DFT results

Formula; Case; Functional; Remark; Result
α-cristobalite SiO2(101) with 4.9 single silanols per nm²; "band of the Hf-O stretch of OH bonded to Hf and O (mixed with the skeletal bend at O bonded to Hf and O; one mode per cell) at the reacting site after the step O-HfCl3* + H2O2 → O-HfCl2(OOH)* + HCl (earlier: HfCl4 binds at O-H and loses Cl as HCl), 1.6 nm² cell"; rev-vdW-DF2; the product may have lower forms; mean bond distance of the stretching bonds 2.273 angstrom
pristine Ru(0001) slab; "band of the C-H stretch of CH3 bonded to N (the 2nd highest in wavenumber of 4 such; 4 modes per cell) at the reacting site after the step Ti(NMe2)4 → Ti(NMe2)3* + NMe2*, 1.0 nm² cell"; PBEsol; the product may have lower forms; mean bond distance of the stretching bonds 1.113 angstrom
(0001) face of beta-Si3N4 carrying 6.0 NH2 sites and 6.0 NH sites per nm²; band of the N-H stretch of weakly hydrogen-bonded NH bonded to two Si (one mode per cell) at the reacting site after the step N-H* + SiHCl3 → N-SiHCl2* + HCl, 1.5 nm² cell; PBEsol; the product may have lower forms; mean bond distance of the stretching bonds 1.030 angstrom
otherwise H-covered Ge(110); band of the Ge-H stretch of GeH bonded to three Ge (3 modes per cell) at the reacting site after the step BH3(g) → BH2* + H* (at two bonded surface atoms (bare Ge and bare Ge)), 1.4 nm² cell; r2SCAN+rVV10; the product may have lower forms; "mean bond distance of the stretching bonds 1.542 angstrom; interatomic force constant along the bond axis, from the Cartesian Hessian 14.9 eV/Å²"
pristine Mo(110) slab; band of the C-H stretch of CH3 bonded to C (one mode per cell) at the reacting site after the step Pt(MeCp)Me3 → Pt(MeCp)Me2* + Me*, 1.1 nm² cell; r2SCAN+rVV10; "other bonds also changed, which the equation doesn't show; the product may have lower forms"; "mean bond distance of the stretching bonds 1.096 angstrom; interatomic force constant along the bond axis, from the Cartesian Hessian 29.2 eV/Å²"
pristine Rh(111) slab; band of the Rh-O stretch of O bonded to Mo and Rh (2 modes per cell) at the reacting site after the step MoO2Cl2 → MoO2Cl* + Cl*, 1.0 nm² cell; PBEsol; the product may have lower forms; mean bond distance of the stretching bonds 2.079 angstrom
pristine Ir(111) slab; "band of the Al-C stretch of CH3 bonded to Al (mixed with the rock of CH3 bonded to Al; one mode per cell) at the reacting site before the step Cl* + AlMe2* → AlMe2Cl (earlier: AlMe2Cl monomer dissociates at its bond to Cl), 1.0 nm² cell"; PBEsol; -; mean bond distance of the stretching bonds 1.949 angstrom
clean hexagonal La2O3(0001); "band of the La-O stretch of O bonded to Hf and two La (mixed with the Hf-Cl stretch of Cl bonded to Hf; one mode per cell) at the reacting site after the step HfCl4 → HfCl3* + Cl*, 1.2 nm² cell"; r2SCAN+rVV10; "other bonds also changed, which the equation doesn't show; the product may have lower forms"; "mean bond distance of the stretching bonds 2.536 angstrom; interatomic force constant along the bond axis, from the Cartesian Hessian 1.3 eV/Å²"
a-InGaZnO4 surface at a coverage of 6.9 OH/nm²; "band of the Ga-O stretch of OH bonded to two Ga (mixed with the In-O stretch of OH bonded to Ga and In; the lower in wavenumber of 2 such; one mode per cell) at the reacting site after the step O-GaMe2* + H2O → O-GaMe(OH)* + CH4 (earlier: GaMe3 binds at O-H and loses Me as CH4), 1.2 nm² cell"; r2SCAN+rVV10; "one small patch, and a learned potential made the glass; the product may have lower forms"; "mean bond distance of the stretching bonds 1.991 angstrom; interatomic force constant along the bond axis, from the Cartesian Hessian 5.6 eV/Å²"
hydroxylated alpha-Al2O3 (0001) carrying 15.3 × 10¹⁴ bridging OH/cm²; band of the antisymmetric Al-O stretch of OH bonded to two Al (one mode per cell) at the reacting site after the step O-H* + O-HfCl3* → (O)2HfCl2* + HCl (earlier: HfCl4 binds at O-H and loses Cl as HCl), 1.4 nm² cell; rev-vdW-DF2; the product may have lower forms; mean bond distance of the stretching bonds 1.845 angstrom
H-covered Si(001)-2×1; band of the Si-H stretch of SiH bonded to two Si and Sn (one mode per cell) at the reacting site after the step H* + H* → H2(g) (at neighbouring atoms of two dimers in one row (Si-H and Sn-H)), 2.4 nm² cell; rev-vdW-DF2; the product may have lower forms; mean bond distance of the stretching bonds 1.510 angstrom
pristine Ta(110) slab; "band of the C-C stretch of CH bonded to two C and Ru (mixed with the bend of CH bonded to two C and Ru; the higher in wavenumber of 2 such; 2 modes per cell) at the reacting site after the step RuCp2 → Ru(C5H5)* + C5H5*, 1.2 nm² cell"; rev-vdW-DF2; the product may have lower forms; mean bond distance of the stretching bonds 1.429 angstrom
hydroxylated m-HfO2(001) with 7.6 bridging OH/nm²; "band of the O-H stretch of hydrogen-bonded OH bonded to two Hf (the higher in wavenumber of 2 such; one mode per cell) at the reacting site before the step O-H* + O-HfCl3* → (O)2HfCl2* + HCl (earlier: HfCl4 binds at O-H and loses Cl as HCl; one surface proton had also moved), 1.1 nm² cell"; PBEsol; -; mean bond distance of the stretching bonds 0.989 angstrom